Computed values

[B3LYP-D4/C-PCM with 12 explicit outer waters] [Cu(C4H4O4)(H2O)5](aq), octahedral, doublet, ligand bound by 1 carboxyl O; ligand, in any protonation state: succinate: mean Cu–O_carboxyl distance = 2.014 Å, mean copper–oxygen distance for inner-sphere water ligands = 2.173 Å, count of donated hydrogen bonds to outer-sphere water = 7, nHB accepted from outer-shell waters = 6